- AgSbTe2 (silver antimony telluride) [P-3m1, No. 164], neutral Te_Ag (site 1 of 2), periodic cell with 36 atoms: hybrid DFT (HSE06) D(E) averaged from about 0.4 eV below to about 0.4 eV above EF 0.416 states/eV per atom